DFT results

free-standing (111) slab of polar orthorhombic (Pca21) Hf0.5Zr0.5O2 with 6 cation layers, polar axis along c, alternating Hf and Zr planes, 1 OH⁻ adsorbed on the positive surface and 1 H⁺ on the negative surface per 45 Å² cell; one-shot HSE06 on r²SCAN+rVV10 orbitals and geometries (remark: not checked against measurements; sensitive to the arrangement of H; the k-mesh can miss a band edge); electron affinity χ of the positively poled surface, referenced to the bulk conduction band minimum: 2.00 eV; bulk-referenced electron affinity (negative polarization face): 1.36 eV
free-standing (111) slab of polar orthorhombic (Pca21) HfO2 with 2 cation layers, polar axis [001], coverage of 4 H2O per 45 Å² on each face, with 1 H⁺ per 45 Å² shifted from the positive face to the negative face; one-shot HSE06 on r²SCAN+rVV10 orbitals and geometries (remark: not checked against measurements; the lowest empty level may be a vacuum state; some molecules are loosely bound and turn easily; sensitive to the arrangement of H; the k-mesh can miss a band edge); χ (P⁺ surface): 1.56 eV; P− surface electron affinity: 0.53 eV; calculated band gap (counting any surface states): 5.40 eV